{"compound": "acetic acid adsorbed on bare Si(100), with buckled dimers (p(2×2))", "system": "0.85 intact molecules per nm²", "method": "CCSD(T)-corrected RPA+rSE//r2SCAN+rVV10", "remark": "this method missed its lab check", "ΔE_ads (negative means binding) [eV]": -1.69}
{"compound": "an isolated pair of neutral Fe and In atoms", "system": "lowest electronic state found, positive if the In end is positive", "method": "scalar-relativistic r2SCAN", "dipole moment μ at an interatomic distance of 0.7 Å [D]": 1.48, "dipole moment μ at an interatomic distance of 0.8 Å [D]": 1.99, "dipole moment μ at an interatomic distance of 0.9 Å [D]": 1.73, "dipole moment μ at an interatomic distance of 1 Å [D]": -0.29, "dipole moment μ at an interatomic distance of 1.1 Å [D]": -0.76, "dipole moment μ at an interatomic distance of 1.2 Å [D]": -1.69}